r2SCAN meta-GGA run on ErAu2In (Fm-3m) (remark: 4f levels left out) finished: computed fundamental gap including spin–orbit effects = 0.00 eV
r2SCAN meta-GGA run on Mn2Pd9Bi (P4/mmm) finished: K0 = 155 GPa
r2SCAN meta-GGA run on MgRh4ZnAl2 (P4/mmm) finished: real relative permittivity (n² − k²) at 633 nm = -1.9, imaginary part of the dielectric constant at a wavelength of 633 nm = 16
r2SCAN meta-GGA run on Hf2MoPd (P4/mmm) finished: average Bader volume per Hf atom = 14.6 Å^3, average Bader volume per Mo atom = 21.1 Å^3, average Bader volume per Pd atom = 22.0 Å^3